Computed values

Compound, Functional, Shortest interatomic distance across the interface [Å], Potential step due to the interface dipole [eV]
dysprosium dihydride (111) grown on SiGe(110), r2SCAN+rVV10, 2.73, -2.14